1. c-BP, tin at the phosphorus position, charge -1: r²SCAN Sn off-site displacement Δr 0.00 Å
2. 4H-SiC (P63mc), Sn on Si's site, 4H polytype, hexagonal (h) Si site, neutral: r²SCAN Sn off-site displacement Δr 0.01 Å
3. w-InN, tin at the indium position, charge +1: r²SCAN Sn off-site displacement Δr 0.00 Å